Calculated properties

monoclinic CaY4S7 (space group Cm, #8) / r²SCAN / stiffness matrix element C46 -3.5 GPa
orthorhombic Hf2Mn3Ge4 (space group Fmmm, #69) / r²SCAN / stiffness matrix element C44 85.7 GPa / stiffness matrix element C55 83.9 GPa / stiffness matrix element C66 104 GPa
PdO2 (space group Pnnm) / r²SCAN / stiffness matrix element C44 73.0 GPa / stiffness matrix element C55 114 GPa / stiffness matrix element C66 177 GPa
monoclinic Rb4P2S6·6H2O (space group P21/c, #14) / r²SCAN / stiffness matrix element C11 34.7 GPa / stiffness matrix element C12 11.0 GPa / stiffness matrix element C13 11.6 GPa / stiffness matrix element C22 27.1 GPa / stiffness matrix element C23 9.5 GPa / stiffness matrix element C33 29.8 GPa
triclinic C13H10BrNO2 (space group P-1, #2) / r2SCAN+rVV10 / stiffness matrix element C24 -8.2 GPa / stiffness matrix element C25 -0.2 GPa / stiffness matrix element C26 1.2 GPa / stiffness matrix element C34 -0.5 GPa / stiffness matrix element C35 -0.9 GPa / stiffness matrix element C36 0.1 GPa
C2H20CuLi2N6O22P6 (space group P-1) / r2SCAN+rVV10 / stiffness matrix element C44 19.0 GPa / stiffness matrix element C55 9.0 GPa / stiffness matrix element C66 14.8 GPa / stiffness matrix element C14 8.7 GPa / stiffness matrix element C15 0.4 GPa / stiffness matrix element C16 3.6 GPa
PtTe5 (space group C2/m) / r2SCAN+rVV10 (remark: elastically unstable) / stiffness matrix element C11 124 GPa / stiffness matrix element C12 23.0 GPa / stiffness matrix element C13 32.2 GPa / stiffness matrix element C22 96.3 GPa / stiffness matrix element C23 37.1 GPa / stiffness matrix element C33 63.2 GPa
rhombohedral ZrCu8In3 (space group R3m, #160) / r²SCAN / stiffness matrix element C11 204 GPa / stiffness matrix element C12 97.7 GPa / stiffness matrix element C13 85.4 GPa / stiffness matrix element C33 217 GPa / stiffness matrix element C44 50.4 GPa / stiffness matrix element C14 -9.8 GPa
Y3Zn (space group P4/mmm) / r²SCAN / stiffness matrix element C11 84.4 GPa / stiffness matrix element C12 25.1 GPa / stiffness matrix element C13 30.3 GPa / stiffness matrix element C33 66.3 GPa / stiffness matrix element C44 31.5 GPa / stiffness matrix element C66 24.4 GPa
MgMnF6 (space group R-3) / r2SCAN+U / stiffness matrix element C11 70.8 GPa / stiffness matrix element C12 -15.5 GPa / stiffness matrix element C13 29.0 GPa / stiffness matrix element C33 108 GPa / stiffness matrix element C44 57.1 GPa / stiffness matrix element C14 -24.6 GPa
Sc2Bi (space group P4/nmm) / r²SCAN / stiffness matrix element C11 110 GPa / stiffness matrix element C12 51.7 GPa / stiffness matrix element C13 34.9 GPa / stiffness matrix element C33 151 GPa / stiffness matrix element C44 34.1 GPa / stiffness matrix element C66 59.8 GPa
orthorhombic Ca2InGa2 (space group Cmmm, #65) / r²SCAN / stiffness matrix element C11 104 GPa / stiffness matrix element C12 29.4 GPa / stiffness matrix element C13 33.5 GPa / stiffness matrix element C22 66.9 GPa / stiffness matrix element C23 31.7 GPa / stiffness matrix element C33 40.9 GPa
ZrPdZn (space group P63/mmc) / r²SCAN / stiffness matrix element C11 225 GPa / stiffness matrix element C12 122 GPa / stiffness matrix element C13 93.3 GPa / stiffness matrix element C33 171 GPa / stiffness matrix element C44 41.6 GPa
cubic CrCoRuGa (space group F-43m, #216) / r²SCAN / stiffness matrix element C11 304 GPa / stiffness matrix element C12 150 GPa / stiffness matrix element C44 144 GPa
monoclinic La2Mg3Rh2 (space group C2/m, #12) / r²SCAN / stiffness matrix element C44 43.3 GPa / stiffness matrix element C55 34.1 GPa / stiffness matrix element C66 15.5 GPa / stiffness matrix element C15 -0.7 GPa / stiffness matrix element C25 -0.5 GPa / stiffness matrix element C35 3.5 GPa
hexagonal Er2Mn12P7 (space group P-6, #174) / r²SCAN / stiffness matrix element C11 195 GPa / stiffness matrix element C12 34.3 GPa / stiffness matrix element C13 43.2 GPa / stiffness matrix element C33 166 GPa / stiffness matrix element C44 85.5 GPa
trigonal SmCrTeO6 (space group P-31c, #163) / r2SCAN+U / stiffness matrix element C11 289 GPa / stiffness matrix element C12 131 GPa / stiffness matrix element C13 106 GPa / stiffness matrix element C33 197 GPa / stiffness matrix element C44 83.5 GPa / stiffness matrix element C15 27.0 GPa
monoclinic ZnCrSnF6 (space group Cc, #9) / r2SCAN+U / stiffness matrix element C44 13.2 GPa / stiffness matrix element C55 14.6 GPa / stiffness matrix element C66 15.2 GPa / stiffness matrix element C15 -3.4 GPa / stiffness matrix element C25 4.0 GPa / stiffness matrix element C35 -2.5 GPa
ScRhIn4Ga (space group P4/mmm) / r²SCAN / stiffness matrix element C11 148 GPa / stiffness matrix element C12 38.0 GPa / stiffness matrix element C13 65.2 GPa / stiffness matrix element C33 133 GPa / stiffness matrix element C44 40.6 GPa / stiffness matrix element C66 26.2 GPa
triclinic C20H8CoN6S8 (space group P-1, #2) / r2SCAN+rVV10 / stiffness matrix element C11 16.6 GPa / stiffness matrix element C12 7.7 GPa / stiffness matrix element C13 12.7 GPa / stiffness matrix element C22 19.6 GPa / stiffness matrix element C23 7.7 GPa / stiffness matrix element C33 33.6 GPa
triclinic C24H16Br4Cu2FeN8 (space group P-1, #2) / r2SCAN+rVV10 / stiffness matrix element C44 14.1 GPa / stiffness matrix element C55 5.1 GPa / stiffness matrix element C66 5.9 GPa / stiffness matrix element C14 7.9 GPa / stiffness matrix element C15 -1.0 GPa / stiffness matrix element C16 -1.2 GPa
O1-cobalt(IV) oxide (space group P-3m1, #164) / r2SCAN+U+rVV10 / stiffness matrix element C11 337 GPa / stiffness matrix element C12 109 GPa / stiffness matrix element C13 18.3 GPa / stiffness matrix element C33 47.2 GPa / stiffness matrix element C44 11.7 GPa / stiffness matrix element C14 -5.9 GPa
Ca2Mg3Rh2 (space group C2/m) / r²SCAN / stiffness matrix element C11 78.0 GPa / stiffness matrix element C12 37.0 GPa / stiffness matrix element C13 34.3 GPa / stiffness matrix element C22 85.6 GPa / stiffness matrix element C23 53.1 GPa / stiffness matrix element C33 89.9 GPa
rhombohedral MgMnGa2O6 (space group R3, #146) / r2SCAN+U / stiffness matrix element C15 0.1 GPa
tetragonal Mg4PtAg3 (space group P4/mmm, #123) / r²SCAN / stiffness matrix element C11 147 GPa / stiffness matrix element C12 31.4 GPa / stiffness matrix element C13 71.7 GPa / stiffness matrix element C33 99.4 GPa / stiffness matrix element C44 58.4 GPa / stiffness matrix element C66 15.6 GPa
orthorhombic BaCuGa3 (space group Cmcm, #63) / r²SCAN / stiffness matrix element C11 79.5 GPa / stiffness matrix element C12 53.3 GPa / stiffness matrix element C13 50.4 GPa / stiffness matrix element C22 88.5 GPa / stiffness matrix element C23 36.0 GPa / stiffness matrix element C33 84.9 GPa
TaW4Mo (space group P-3m1) / r²SCAN / stiffness matrix element C11 472 GPa / stiffness matrix element C12 196 GPa / stiffness matrix element C13 210 GPa / stiffness matrix element C33 465 GPa / stiffness matrix element C44 151 GPa / stiffness matrix element C14 20.4 GPa
monoclinic CaPb2O2Br2 (space group C2/m, #12) / r2SCAN+rVV10 / stiffness matrix element C44 19.9 GPa / stiffness matrix element C55 6.5 GPa / stiffness matrix element C66 19.7 GPa / stiffness matrix element C15 -1.9 GPa / stiffness matrix element C25 -2.7 GPa / stiffness matrix element C35 -6.2 GPa
BaSi2O5 (space group Pnma) / r²SCAN / stiffness matrix element C44 37.8 GPa / stiffness matrix element C55 31.9 GPa / stiffness matrix element C66 36.4 GPa
tetragonal NbAu2Zn (space group P4/mmm, #123) / r²SCAN / stiffness matrix element C11 208 GPa / stiffness matrix element C12 132 GPa / stiffness matrix element C13 144 GPa / stiffness matrix element C33 190 GPa / stiffness matrix element C44 78.2 GPa / stiffness matrix element C66 49.3 GPa
orthorhombic Sr2Pt2Ga (space group Immm, #71) / r²SCAN / stiffness matrix element C11 136 GPa / stiffness matrix element C12 57.5 GPa / stiffness matrix element C13 47.8 GPa / stiffness matrix element C22 127 GPa / stiffness matrix element C23 34.1 GPa / stiffness matrix element C33 97.7 GPa
monoclinic Ba2Cu2ZrS5 (space group C2/m, #12) / r²SCAN / stiffness matrix element C11 90.9 GPa / stiffness matrix element C12 40.8 GPa / stiffness matrix element C13 45.6 GPa / stiffness matrix element C22 128 GPa / stiffness matrix element C23 24.7 GPa / stiffness matrix element C33 97.6 GPa